{"formula": "NiCo2O6", "sg": "Cmce", "xc": "r2SCAN+U+rVV10", "Ni 3d orbital occupancy per atom": 7.9, "Ni 3d-band center vs. VBM (occupied states) [eV]": -3.69, "Co 3d orbital occupancy per atom": 6.9, "Co 3d-band center vs. VBM (occupied states) [eV]": -3.56, "O 2p orbital occupancy per atom": 4.8, "O 2p-band center vs. VBM (occupied states) [eV]": -3.08}
{"formula": "Na2HgPdF8", "sg": "P2/m", "xc": "r²SCAN", "closest Pd–F contact distance [angstrom]": 1.91, "closest Hg–F contact distance [angstrom]": 2.03, "closest Na–F contact distance [angstrom]": 2.29}
{"formula": "CuGa5S8", "sg": "C2", "xc": "r²SCAN", "first-order pressure coefficient of the electronic gap [meV/GPa]": 63.9, "calculated derivative of the band gap with respect to ln V [eV]": -3.31, "calculated direct-gap volume deformation potential aV [eV]": -3.31, "K [GPa]": 51.9}
{"formula": "Ca3Sn13", "sg": "Amm2", "xc": "r²SCAN", "average Ca Bader charge [e]": 1.35, "average Sn Bader charge [e]": -0.31}
{"formula": "ScCr2Te4", "sg": "C2/m", "xc": "r2SCAN+rVV10", "plasma frequency ωp [eV]": 1.68, "Fermi velocity vF (rms) [×10⁵ m/s]": 2.83, "product of resistivity and mean free path [×10⁻¹⁶ Ω m²]": 53.1, "ωp,min [eV]": 1.50, "maximum plasma frequency [eV]": 1.81, "best-axis ρλ [×10⁻¹⁶ Ω m²]": 45.4}
{"formula": "Sr6Te3SeS2", "sg": "C2/m", "xc": "r2SCAN+rVV10", "K/G": 1.54, "longitudinal wave velocity [km/s]": 4.23, "transverse speed of sound [km/s]": 2.49, "Debye velocity [km/s]": 2.76, "θD [K]": 258, "κL,min [W/m·K]": 0.50}
{"formula": "Sr2NiPt4Sn3", "sg": "P-4m2", "xc": "r²SCAN", "ρλ figure of merit along the worst transport axis [×10⁻¹⁶ Ω m²]": 59.2}
{"formula": "Pd3Bi2S2", "sg": "C2/m", "xc": "r²SCAN", "CIE L*": 76, "CIELAB a*": 2, "CIELAB b*": 0.00, "CIELAB chroma C*": 2}
{"formula": "Ca3Pd4Sb4", "sg": "Immm", "xc": "r²SCAN", "44 component of the elastic stiffness tensor in Voigt notation [GPa]": 31.7, "55 component of the elastic stiffness tensor in Voigt notation [GPa]": 30.2, "66 component of the elastic stiffness tensor in Voigt notation [GPa]": 41.7}
{"formula": "Rh2MnAl", "sg": "P4/mmm", "xc": "r²SCAN", "saturation magnetization [T]": 0.94, "electron spin polarisation at εF [%]": 39}
{"formula": "SrGa2Sb2", "sg": "R-3m", "xc": "r2SCAN+rVV10", "real relative permittivity (n² − k²) at 633 nm": 20, "imaginary part of the dielectric function at 633 nm": 10}
{"formula": "C24H21F2NO3", "sg": "P1", "xc": "r2SCAN+rVV10", "cell volume per atom [Å³/atom]": 9.1}